First-principles data

Q: What does PBE+D3(BJ) give for cadmium chloride (space group R-3m) (+1% biaxial strain in the (0001) plane)?
A: The total energy per atom referenced to zero strain is 0.995 meV/atom and the average in-plane stress (σxx + σyy)/2 (tensile > 0) is 0.628 GPa.

Q: What does GGA-PBEsol give for AlBN2 (space group R3m) (+2% biaxial strain in the (0001) plane)?
A: The total energy per atom referenced to zero strain is 11.04 meV/atom and the average in-plane stress (σxx + σyy)/2 (tensile > 0) is 10.62 GPa.

Task: estimate the GGA-PBEsol result for SnHfSr2O6 (space group I4/m) (-1.5% biaxial strain in the (001) plane).
Answer: total energy per atom referenced to zero strain 6.041 meV/atom and average in-plane stress (σxx + σyy)/2 (tensile > 0) -4.657 GPa

Q: What does EAM (force field) give for Pd2PtFe9 (space group P4/mmm) (-1% biaxial strain in the (001) plane)?
A: The total energy per atom referenced to zero strain is 0.688 meV/atom and the average in-plane stress (σxx + σyy)/2 (tensile > 0) is -0.949 GPa.

Q: What does SevenNet-0 (machine-learned potential) give for CdIn4As4S (space group R3m) (+1% biaxial strain in the (10-10) plane)?
A: The total energy per atom referenced to zero strain is 1.128 meV/atom and the average in-plane stress (σxx + σyy)/2 (tensile > 0) is 0.621 GPa.

Q: What does GGA-PBEsol give for MoCr2Si6 (space group C222) (+1% biaxial strain in the (010) plane)?
A: The total energy per atom referenced to zero strain is 3.522 meV/atom and the average in-plane stress (σxx + σyy)/2 (tensile > 0) is 4.775 GPa.

Task: estimate the CHGNet 0.3.0 (machine-learned potential) result for ordered Ge0.5Si0.5O2 (space group P-421m) (-1% biaxial strain in the (001) plane).
Answer: total energy per atom referenced to zero strain 2.121 meV/atom and average in-plane stress (σxx + σyy)/2 (tensile > 0) -3.982 GPa

Q: What does CHGNet 0.3.0 (machine-learned potential) give for dolomite-type CaB2SnO6 (-0.5% biaxial strain in the (10-10) plane)?
A: The total energy per atom referenced to zero strain is 0.282 meV/atom and the average in-plane stress (σxx + σyy)/2 (tensile > 0) is -0.769 GPa.

Q: What does PET-OMat-S (machine-learned potential) give for CoCdO2 (space group R-3m) (+3.6% biaxial strain in the (0001) plane, other dimensions held)?
A: The total energy per atom referenced to zero strain is 27.31 meV/atom and the average in-plane stress (σxx + σyy)/2 (tensile > 0) is 9.743 GPa.

Q: What does GGA-PBE give for ordered In0.5Ga0.5N (space group P-4m2) (+5.4% shear strain between [110] and [001])?
A: The total energy per atom referenced to zero strain is 12.55 meV/atom and the shearing stress is 5.351 GPa.

Task: estimate the PBE+D3(BJ) result for CdI2-type nickel dioxide (-1.5% biaxial strain in the (0001) plane).
Answer: total energy per atom referenced to zero strain 5.830 meV/atom and average in-plane stress (σxx + σyy)/2 (tensile > 0) -6.046 GPa

Task: estimate the SevenNet-0 (machine-learned potential) result for Al2RuMo5 (space group P-4m2) (+0.8% biaxial strain in the (110) plane).
Answer: total energy per atom referenced to zero strain 1.843 meV/atom and average in-plane stress (σxx + σyy)/2 (tensile > 0) 2.421 GPa

Q: What does GGA-PBE give for Hf2CSi (space group R-3m) (+2% biaxial strain in the (0001) plane) (remark: doubtful)?
A: The total energy per atom referenced to zero strain is 9.247 meV/atom.

Task: estimate the rev-vdW-DF2 result for Ru2LaKO6 (space group Amm2) (+1.5% biaxial strain in the (001) plane).
Answer: total energy per atom referenced to zero strain 6.026 meV/atom and average in-plane stress (σxx + σyy)/2 (tensile > 0) 5.016 GPa

Q: What does MEAM (force field) give for Al2Ni3Ti3 (space group Pm) (-1% biaxial strain in the (001) plane)?
A: The total energy per atom referenced to zero strain is 2.137 meV/atom and the average in-plane stress (σxx + σyy)/2 (tensile > 0) is -2.441 GPa.

Q: What does GFN1-xTB (tight binding) give for ordered AlP0.75As0.25 (space group R3m) (+4.5% shear strain between [1-100] and [0001])?
A: The total energy per atom referenced to zero strain is 4.309 meV/atom and the shearing stress is 1.451 GPa.

Q: What does rigid-ion Morse (force field) give for monoclinic ZrO2 (space group P21/c) (-1.5% biaxial strain in the (001) plane)?
A: The total energy per atom referenced to zero strain is 9.039 meV/atom and the average in-plane stress (σxx + σyy)/2 (tensile > 0) is -7.967 GPa.

Q: What does Stillinger-Weber (force field) give for ordered Hg0.5Zn0.5S0.75Se0.25 (space group P3m1) (-1.2% biaxial strain in the (11-20) plane)?
A: The total energy per atom referenced to zero strain is 2.506 meV/atom and the average in-plane stress (σxx + σyy)/2 (tensile > 0) is -1.471 GPa.

Task: estimate the GGA-PBE result for cubic SrTiO3 (space group Pm-3m) (+2.4% biaxial strain in the (110) plane).
Answer: total energy per atom referenced to zero strain 14.03 meV/atom and average in-plane stress (σxx + σyy)/2 (tensile > 0) 7.651 GPa

Q: What does GGA-PBE give for ordered Ge0.75Si0.25 (space group R-3m) (+4.5% shear strain between [11-20] and [1-100])?
A: The total energy per atom referenced to zero strain is 7.782 meV/atom and the shearing stress is 2.347 GPa.

Q: What does optB88-vdW give for wurtzite gallium nitride (+2.4% uniaxial strain along [1-100])?
A: The total energy per atom referenced to zero strain is 5.333 meV/atom and the axial stress under uniaxial loading (tensile positive) is 6.167 GPa.

Q: What does PET-MAD-S 1.6+D3(BJ) (machine-learned potential) give for HfNCl (space group R-3m) (+1.5% biaxial strain in the (0001) plane)?
A: The total energy per atom referenced to zero strain is 5.966 meV/atom and the average in-plane stress (σxx + σyy)/2 (tensile > 0) is 3.651 GPa.

Q: What does LDA give for In2SrAs2 (space group P63/mmc) (-3.6% uniaxial strain along [11-20])?
A: The total energy per atom referenced to zero strain is 9.826 meV/atom and the axial stress under uniaxial loading (tensile positive) is -3.240 GPa.

Q: What does PET-MAD-S 1.6 (machine-learned potential) give for GaV3Ta3Ge (space group R3) (-1.5% biaxial strain in the (10-10) plane)?
A: The total energy per atom referenced to zero strain is 5.629 meV/atom and the average in-plane stress (σxx + σyy)/2 (tensile > 0) is -4.027 GPa.